Computed values

8H-ZnS (space group P63mc), Re substituting for Zn (site 2 of 4), 1 in 24
functional: GGA-PBEsol
substitution energy E_sub: 4.80 eV

Cd3Hg3S5Se (space group P1), neutral Cd vacancy (site 3 of 3), 36-atom cell
functional: HSE06
calculated largest eigenvalue gap in the neighborhood of the Fermi level: 1.163 eV
calculated HOMO-LUMO energy gap ΔEHL: 0.000 eV

RhCuSe4 (space group P2/m, monoclinic), Zn-on-Cu substitution, 1 in 4
functional: r2SCAN+rVV10
remark: doubtful: it includes the strain energy of another functional's geometry
substitution energy E_sub: -0.22 eV

In3Au2Sb5 (space group C2/m, monoclinic)
functional: MACE-MPA-0 (machine-learned potential)
volume per atom: 27.0 Å³ per atom

CaY2SnN (space group P4/mmm, tetragonal), neutral Y on the Ca site, 30-atom cell, from the pure elements
functional: GGA-PBEsol
formation energy E_f: -0.18 eV

SrPbSe2 (space group P4/mmm), (110) surface, 15.4 Å film
functional: r²SCAN
conduction band minimum below the vacuum level: 3.13 eV

rock-salt zirconium nitride (space group Fm-3m, cubic), Li-on-Zr substitution, 6.25% Li
functional: HSE06
average DOS within approximately ±0.4 eV of the Fermi level: 0.266 states/eV per atom

kesterite copper zinc germanium sulfide (space group I-4, tetragonal), Sc-on-Cu substitution (site 1 of 2), 1 in 8
functional: r²SCAN
remark: doubtful: the moment doesn't fit the electron count, so bands are partly filled on this k-mesh
total spin moment per cell: 0.518 μ_B
largest atomic spin magnetic moment: 0.191 μ_B

CaScSb (space group I4/mmm, tetragonal)
functional: GGA-PBEsol
unit cell dimension a: 4.458 Å
c-axis length: 16.04 Å

sodium carbide (NaC) (space group Immm, orthorhombic), (010) surface, 8.1 Å film
functional: HSE12
calculated smallest direct gap: 4.943 eV

ordered Mg3PdAl0.5Ga0.5 (space group Pmm2, orthorhombic)
functional: r²SCAN
remark: doubtful: the cell and its end members may not have kept one structure
energy of mixing ΔE_mix (reference states: Mg3PdGa and Mg3PdAl, both in space group Pmmn): 1.286 meV atom⁻¹

MnPt7 (space group I4/mmm, tetragonal), Fe-on-Mn substitution, 1 in 4
functional: GGA-PBEsol
remark: doubtful
total spin moment per cell: 0.217 μ_B

(100)-oriented Ta2Ni3 surface (space group P4/nmm, tetragonal), 7.8 Å film
functional: HSEsol
vacuum work function: 4.20 eV

Co3Pt2Ni3 (space group P-4m2), neutral Pt-on-Ni antisite (next to 4 Co, 4 Ni and 4 Pt), 32-atom cell
functional: r²SCAN
average DOS within approximately ±0.4 eV of the Fermi level: 0.800 states/eV per atom
spin polarisation of the electronic states near the Fermi level: -65.55 %
total spin moment per cell: 36.47 μ_B
largest atomic spin magnetic moment: 2.146 μ_B

Sr2Zn4AlSn3 (space group C222, orthorhombic), In-on-Zn substitution (site 2 of 3), 1 in 12
functional: r2SCAN+rVV10
substitution energy E_sub: 0.29 eV

MoPt4Ni3 (space group C2/m), Co substituting for Ni (next to 4 Mo and 8 Pt), 1 in 12
functional: r²SCAN
unit cell dimension a: 5.415 Å
lattice parameter b: 5.416 Å
c-axis length: 7.940 Å
average distance from the dopant site to its 12 nearest neighbors: 2.690 Å
relative change in volume per atom: 0.129 %